First-principles data

Task: estimate the r²SCAN+rVV10 shifted to the HSE06 gap result for C28H29NO5 (space group P1).
Answer: index of refraction at 589 nm along a principal axis tilted 51° from a 1.67, refractive index at 589 nm at 8° to the c axis 1.74 and principal refractive index at 589 nm (28° from b) 1.82

Task: estimate the r²SCAN shifted to the HSE06 gap result for CoSF (space group P2/m).
Answer: refractive index at 589 nm at 18° to the c axis 2.38, n (E ∥ b, λ = 589 nm) 2.84 and index of refraction at 589 nm along a principal axis tilted 11° from a 3.20